Simulation summary

Calculations on MgCd2Zn2Te5 (space group Imm2) with HSE06 hybrid DFT yield a theoretical E_g of 2.00 eV.
Calculations on LuAlNb2O8 (space group Cm) with rev-vdW-DF2 yield a theoretical E_g of 3.14 eV.
With DFT (PBEsol), we obtain for Ga5PAs2Sb2 (space group Imm2) a mean atomic volume of 24.3 A^3/atom.
Calculations on Cu2HgSnS2Te2 (space group C2) with DFT (PBEsol) yield an E_f of -0.21 eV atom⁻¹.
Calculations on CaCu2Te2 (space group P-3m1) with BEEF-vdW yield a frequency of the lowest Γ-point optical mode (negative values denote imaginary frequencies) of 28.41 cm^-1.
With DFT (PBEsol), we obtain for Ag3TiF7 (space group R3m) (+1% axial strain in the [11-20] direction) a static k value of 11.1.
Calculations on LaSbAs2O8 (space group I-4) with DFT (PBEsol) yield an E_f of -1.83 eV atom⁻¹.
With DFT-LDA, we obtain for In2GaAl3As6 (space group P-4m2) an E_f of -0.36 eV atom⁻¹.